{"formula": "the gas-phase dissociative ionization e⁻ + La(OH)(OEt)2 → La(OH)(OEt) + OEt⁺ (rearranged) + 2 e⁻", "xc": "CCSD(T)//ωB97X-D3(BJ)", "remark": "not checked against measurements", "thermochemical threshold energy at 0 K [eV]": 10.99}
{"formula": "α-cristobalite SiO2(101) surface with 4.9 single silanol groups/nm²", "case": "reaction Al-O-H* + SiMe3(NMe2) → Al-O-SiMe3* + HNMe2 (next cycle's ligand exchange; following O-H* + AlMe3 → O-AlMe2* + CH4 and then O-AlMe2* + H2O → O-AlMe(OH)* + CH4 and then O-AlMe(OH)* + H2O → O-Al(OH)2* + CH4; the grafted Al is bonded to one O and one OH of the surface), 1.63 nm² cell", "xc": "rev-vdW-DF2//r2SCAN+rVV10", "remark": "not checked against measurements; the starting surface has a lower form", "reaction energy (from the separated reactants to the separated products) [eV]": -0.82, "reaction energy (from the separated reactants to the separated products, at the best site found) [eV]": -0.91, "reaction energy (from the separated reactants to the adsorbed products, before desorption) [eV]": -1.01, "desorption energy of the gaseous product [eV]": 0.20}